DFT results

Fe-Co compound Fe$_5$Co [#65], double counting: fixed, kelvin: 600; r²SCAN+DMFT at 600 K with a fixed double counting, paramagnetic; paramagnet's gap by DMFT: 0.0 eV; paramagnet's largest lasting local moment along one axis by DMFT: 2.07 μB; largest instantaneous local moment along one axis by DMFT: 2.48 μB
NbTc2As [Fm-3m]; r2SCAN meta-GGA; net magnetic moment: 0.00 μB/atom
Ca-Cu compound Ca$_3$Cu$_4$ [#63]; r2SCAN meta-GGA; density: 4.26 g/cm³; energy above competing phases: 7 meV/atom; cohesive energy: 3.22 eV/atom; states at Fermi level: 0.54 per eV per atom
Ag3VO4 [C2/c]; the study of doping limits (r²SCAN, against HSE06's band edges); n-type doping limit below the conduction-band bottom: 0.651 eV
Y-Au-Sn compound Y$_2$AuSn [#38], (110) slab; r2SCAN meta-GGA; work function: 3.61 eV
Ti3O [P-31c], (11-22) surface; r2SCAN meta-GGA; surface energy: 1.96 J/m2
4H(b)-tantalum diselenide; optB88-vdW; density: 8.42 g/cm³; energy above competing phases: -64 meV/atom; states at Fermi level: 0.63 per eV per atom; vs measured: TaSe2 (2H, P63/mmc): density 8.66 g/cm³
lanthanum zinc oxide (La$_2$Zn$_2$O$_5$) [#62]; r2SCAN meta-GGA; shear modulus: 43 GPa; Young's modulus: 116 GPa
Mg4ZrN4 [P-1]; r²SCANh; theoretical band gap: 2.50 eV
barite-type barium selenate, (210) slab; r2SCAN meta-GGA; semilocal electron affinity: 3.22 eV; semilocal ionisation energy: 8.09 eV
BaKAsO$_4$ [#62]; r2SCAN meta-GGA; electronic permittivity by r2SCAN: 2.89
Li2C2H2N10·3H2O [P-1]; r²SCAN+D4; density: 1.71 g/cm³; energy above competing phases: 214 meV/atom
hafnium telluride (HfTe$_4$) [#11]; r²SCAN+rVV10; net magnetic moment: 0.00 μB/atom
K2HgO2 [I4/mmm]; optB86b-vdW; formation energy: -1.22 eV/atom
SbTe$_2$Se$_6$ [#12]; r²SCAN+rVV10; net magnetic moment: 0.00 μB/atom
Be2GeSiN4 [I-4], C on N's site; r²SCAN, against HSE06's band edges; defect's donor level, below the conduction-band bottom: 3.89 eV; defect's acceptor level, above the valence-band top: 1.96 eV; defect's deepest level, from the nearer band edge: 1.96 eV
DyPt4P3 [P4/mmm, no. 123]; r2SCAN meta-GGA; formation energy: -0.68 eV/atom
yttrium palladium germanide (YPd$_2$Ge) [#62], (201) slab; r2SCAN meta-GGA; surface energy: 1.31 J/m2
sodium palladium oxide (Na$_2$PdO$_2$) [#71]; r2SCAN meta-GGA; density: 4.57 g/cm³; energy above competing phases: -77 meV/atom; cohesive energy: 3.63 eV/atom; vs measured: Na2PdO2 (orthorhombic): density 4.6 g/cm³ (X-ray density, X-ray diffraction)
sodium indium selenide (NaInSe$_2$) [#166]; HSE06 hybrid DFT; theoretical least direct gap: 2.12 eV; theoretical band gap with spin-orbit coupling: 1.78 eV
CdMg$_7$Ge$_8$As$_{12}$P$_4$ [#1]; r²SCANh; net magnetic moment: 0.00 μB/atom
RuIn$_{24}$Si$_{11}$S$_{36}$ [#1]; r²SCAN+rVV10; volume: 24.5 Å³/atom
K2NaAlP2 [Ibam]; r²SCAN+rVV10; density: 2.13 g/cm³; energy above competing phases: -67 meV/atom; cohesive energy: 3.02 eV/atom; vs measured: K2NaAlP2 (phase not stated): density 2.1 g/cm³ (orthorhombic, X-ray density)
BaGa4O7 [C2/c]; HSE06 hybrid DFT; volume: 15.1 Å³/atom